Calculated properties

NdBa2SbO6 (R-3) was studied in r²SCAN (remark: without LO-TO splitting), where its highest zone-center phonon equals 741 cm⁻¹. AlRbSe2 (C2/c) was studied in r²SCAN+rVV10 (remark: without LO-TO splitting), where its highest zone-center phonon equals 446 cm⁻¹. CuLaBaS3 (P2_1/m) was studied in r²SCAN (remark: without LO-TO splitting), where its highest zone-center phonon equals 296 cm⁻¹. Al2ScN3 (Cmc2_1) was studied in r²SCAN (remark: without LO-TO splitting), where its highest zone-center phonon equals 736 cm⁻¹.